Task: estimate the PBEsol0 result for tetragonal Hf2SrBaO6 (P4/mmm, #123).
Answer: calculated minimum direct band gap 5.855 eV

Task: estimate the PET-OMAD-S (machine-learned potential) result for orthorhombic PbCdLa2 (Amm2, #38).
Answer: atomic volume 31.7 A^3/atom